crystal; case; method; remark; result
InGaZnO₄ in the amorphous phase; "Ga atom (bonded to 4 O; to 5 O without the defect; 2.27 Å from the defect) at an O vacancy holding one H (charge +1; as H on metal; the missing O was bonded to 3 In and 1 Ga; nearest metals In at 2.2 Å, Ga at 2.3 Å, In at 2.3 Å, In at 2.7 Å and Ga at 3.6 Å)"; DFT (r2SCAN); "such values missed their lab check; a learned potential made the glass"; "⁷¹Ga quadrupolar coupling constant C_Q 3.7 MHz; η (EFG) 0.85"
1T-hafnium(IV) sulfide; tin dopant on a hafnium site; hybrid DFT (HSE06); -; "ZPL for capture of a valence-band hole (initial charge state -1) 1.58 eV; relaxation energy for hole capture in charge state -1 0.33 eV; average phonon energy for hole capture in charge state -1 35 meV; lower bound on the Huang–Rhys factor S for hole capture in charge state -1 9.4; classical NMP hole-capture barrier (initial charge state -1) 1.18 eV; emission peak energy for radiative hole capture in charge state -1 1.25 eV"
interstitial H near the SiO₂/Si₀.₇₅Ge₀.₂₅(110) interface, with the Si₀.₇₅Ge₀.₂₅ strained to Si; 0.1 Å into the Si0.75Ge0.25 from interface 2, bonded to 2 Si at charge +1, bonded to 1 Si at charge -1; hybrid DFT (HSE06); "one site in one model; shallow levels aren't counted; its depth differs with its charge"; "thermodynamically stable charge state for E_F at the Si₀.₇₅Ge₀.₂₅ valence band maximum 1 e; stable charge state for the Fermi level at the Si₀.₇₅Ge₀.₂₅ conduction band minimum -1 e"
pair of neutral Tc and Cs atoms in vacuum; lowest electronic state found, the interaction energy over the bare nuclei's repulsion; scalar-relativistic r2SCAN; "not checked against measurements; r2SCAN's free Tc atom has a configuration that isn't the lowest in CCSD(T)"; "interatomic screening function at 1.8 Å separation 0.000454; interatomic screening function at 2 Å separation 0.000178; interatomic screening function at 2.2 Å separation 6.82e-05; interatomic screening function at 2.4 Å separation -1.51e-07; interatomic screening function at 2.6 Å separation -2.39e-05"
the intermediate in the aqueous oxidation of the Ge-Si bond of GeH(SiH3)F-SiH3 (a cluster model of SiGe) by peracetic acid; "3 further explicit waters, etchant at 1 mol/L, multistep oxidation; at this point: with the bond whole"; B3LYP-D4/C-PCM; -; length of the Ge–Si bond to the leaving group 2.412 angstrom
Mo(110), with half a layer of O in threefold hollows (2×1); Zr atom (bonded to 3 N and 5 C, and to 2 O of the surface) of intact adsorbed ZrCp(NMe2)3, coverage 0.89 per nm²; PBEsol ΔSCF on r2SCAN+rVV10 geometries; "not checked against measurements; at best metastable, as a reacted form is lower; less sure for a transition metal in a compound"; core-level Zr 3d5/2 binding-energy shift (relative to Zr bonded to 3 N and 5 C in gaseous ZrCp(NMe2)3, after adding the adsorbate-free surface's work function) 0.72 eV
gaseous SnMe3(tBu); name: (tert-butyl)trimethyltin; ωB97M-V//ωB97X-D3(BJ); -; change in cation energy upon geometry optimization from the neutral structure -0.93 eV
B20 cobalt monosilicide; nickel dopant on a cobalt site; DFT-PBEsol; not checked against measurements; "trace of the relaxation volume tensor 0.6 Å³; dE_f/dε for biaxial strain in the (001) plane, tension positive -11 meV/%; strain derivative of the defect formation energy under uniaxial tension along [100] -4 meV/%"
gas-phase reaction Al(CH3CH(CH3)O)(CH3)2 + Si(NH2)4 → Al(NHSi(NH2)3)(CH3)2 + CH3CH(CH3)OH; "second reactant: a molecular model of an amino group; surface modeled: silicon nitride"; transition-state theory with Eckart tunneling on ωB97M-V//ωB97X-D3(BJ); "not checked against measurements; overstated, as the saddle lies below the reactants"; "decadic logarithm of the fraction of reactive collisions in the infinite-pressure limit at 100 °C -3.0; decadic logarithm of the fraction of reactive collisions in the infinite-pressure limit at 200 °C -3.8; decadic logarithm of the fraction of reactive collisions in the infinite-pressure limit at 300 °C -4.3; decadic logarithm of the fraction of reactive collisions in the infinite-pressure limit at 400 °C -4.7"
P42/nmc-phase Hf₀.₅Zr₀.₅O₂ whose cation sites are 12.5% Y and whose O sites are 3.12% vacant, the vacancies compensating the dopant; clamped to the polar phase's (111) plane at +2% biaxial strain, in its own lowest orientation, one quasi-random Hf14Zr14Y4O62 cell; r2SCAN+rVV10; the tetragonal cell is distorted, and is tetragonal only on average; "effective coordination number (ECN) of Y 7.6; mean Y bond length 2.338 angstrom; effective coordination number (ECN) of Hf 6.5; mean Hf bond length 2.133 angstrom; effective coordination number (ECN) of Zr 6.6; mean Zr bond length 2.157 angstrom"
a regular Ga-O bond near the interface of amorphous Al2O3 on amorphous InGaZnO4; 1.1 Å into the amorphous InGaZnO4 from interface 2, total charge 0, reaction: Ga-O + H2 → Ga-H + H-O; HISS + transition-state theory with a kT/h prefactor; "one path at one site in one model; may include a change elsewhere in the stack; not checked against measurements"; "log10 of the zero-point-energy-corrected forward reaction frequency in Hz (s⁻¹) at 125 °C 6.8; log10 of the zero-point-energy-corrected forward reaction frequency in Hz (s⁻¹) at 400 °C 9.5; log10 of the ZPE-corrected reverse rate constant in s⁻¹ at 125 °C 10.7; log10 of the ZPE-corrected reverse rate constant in s⁻¹ at 400 °C 11.8"
gas-phase reaction CH3C(O)CHCO → OCCHCO + CH3; -; ωB97M(2)//PBE0-D3(BJ); not checked against measurements; 298 K enthalpy of reaction 358.0 kJ mol⁻¹